- BiPOS2 (P4/nmm): BEEF-vdW energy of formation -0.44 eV per atom
- MgZn4SSe4 (R3m): mBEEF (remark: doubtful: it includes the strain energy of another functional's geometry) energy of formation -0.88 eV per atom
- NbSi3C2Ge2 (P-4m2): HSE (remark: doubtful: it includes the strain energy of another functional's geometry) energy of formation 0.14 eV per atom
- H8TiP2F6 (P-3m1): SG4 (remark: doubtful: it includes the strain energy of another functional's geometry) energy of formation -1.34 eV per atom
- Mg4RuAg3 (P4/mmm): GGA-PBEsol energy of formation -0.12 eV per atom
- Ti6NiS2 (P-62m): RPA@r²SCAN energy of formation -0.83 eV per atom
- Fe3GaTl2 (P4/mmm): LDA energy of formation 0.41 eV per atom
- Ti9In2GaN3 (P-3m1): LDA (remark: doubtful: it includes the strain energy of another functional's geometry) energy of formation -1.21 eV per atom